We ran LDA on tetragonal CoSc2Mg2 in I4/mmm, no. 139 (pressurized to 8 GPa) and found that its magnetic moment is 0.0 μB per atom. When Sc2In2Al3N7 in Cm is calculated with vdW-DF-cx, the calculated band gap is 1.8 eV. When orthorhombic In2Au3Pd3 in Pmmm, no. 47 is calculated with PBEsol, the formation energy is -0.4 eV per atom. When monoclinic Sn2NbTe3SSe2 in Cm, no. 8 is calculated with HSE12s+SOC, the density of states within about 0.2 eV of the Fermi level is 0.152 states/eV per atom. When tetragonal Sn2Cu2Y in P4/nmm, no. 129 (under biaxial strain of -2% in the (001) plane) is calculated with r2SCAN, the volume is 20 Å³ per atom. We ran r2SCAN+rVV10 on triclinic C6H3F5O3Se in P-1, no. 2 (pressurized to 1.5 GPa) and found that its calculated smallest direct gap is 3.628 eV. We ran PBEsol on monoclinic Ta2P3 in C2/m, no. 12 and found that its formation energy is -0.6 eV per atom. When monoclinic PdVTe4 in Cm, no. 8 is calculated with rev-vdW-DF2, the magnetic moment is 0.1 μB per atom.